Compound & Symmetry & System & Method & Remark & ∫(ρ↑ − ρ↓) dV over the atom's Voronoi cell [electrons] \\
\hline
diamond cubic Si & Fd-3m & interstitial Si, charge +1, spin 1/2, about C3v symmetry, nucleus: Si with 5 Si at 2.35 to 2.47 Å, 2.41 Å from the atom with the most spin, mean of 3 alike & r2SCAN on HSE06 geometries & this charge is never the stable one & 0.043 \\